At the r2SCAN level, cubic TiZn in #227 shows a ΔEf of -0.10 eV atom⁻¹.
At the r2SCANh level, orthorhombic VOF (vanadium(III) oxyfluoride) in #31 shows a theoretical VBM–CBM gap of 1.41 eV.
At the r2SCAN level, NiFeSe2 in P4/nmm shows a density of 5.46 g/cm3, a cohesive energy Ec of 3.91 eV atom⁻¹ and a DOS at the Fermi level of 0.548 per eV per atom.
According to r2SCAN+rVV10, KPdAlBr6 in P21/m has a mean atomic volume of 34.0 Å^3/atom.